silver(I,III) oxide, (101) film, around 8 Å in thickness | LDA | near-Fermi-level density of states (DOS, window half-width ≈ 0.2 eV) 0.571 states/eV per atom